Al₃NTe₃ (space group C222₁, #20) by r²SCAN+rVV10 => energy of formation -0.69 eV/atom
Os₂SrAs₂ (space group I4/mmm, #139) by r2SCAN => energy of formation -0.41 eV/atom
AgNaXeO₂ (space group P-1, #2) by r2SCAN => energy of formation -0.13 eV/atom
ReHfBa₂O₆ (space group Fm-3m, #225) by r2SCAN => energy of formation -2.98 eV/atom
WTaTe₅ (space group C2/m, #12), non-spin-polarized by r²SCAN+rVV10 => energy of formation -0.22 eV/atom
Zn₅N₃ (space group C2/m, #12) by r2SCAN => energy of formation 0.00 eV/atom
Ta7C (space group C2/m) by r2SCAN => energy of formation -0.22 eV/atom
NbSrO₂ (space group I4/mmm, #139) by r2SCAN => energy of formation -2.61 eV/atom